Calculated properties

formula	space group	case	functional	strain energy per atom [meV atom⁻¹]	average in-plane normal stress (+ tensile, − compressive) [GPa]
trigonal Al6N2P3As	P3m1	(0001) in-plane biaxial strain of +1%	DFT-PBEsol	1.891	1.826